DFT results

1. Hg4Te3Se (space group P-43m): PBE (remark: without LO-TO splitting) highest phonon wavenumber at q = 0 (without LO–TO splitting) 136 1/cm
2. YNbO4 (space group Cmmm), at 6 GPa: PBE theoretical E_gap 2.32 eV [lab value: YNbO4 (C2/c) at ambient pressure: band gap = 4.1 eV]
3. vacancy-ordered double perovskite Cs2PtCl6 (space group Fm-3m), +1% uniaxial strain along [111], other dimensions held: PET-MAD-S 1.6 (machine-learned potential) elastic strain energy 0.200 meV per atom, uniaxial normal stress (compression negative) 0.209 GPa
4. RuPdNi2Ge4 (space group Pm): LAK DOS within ~0.2 eV of E_F 0.310 states/eV per atom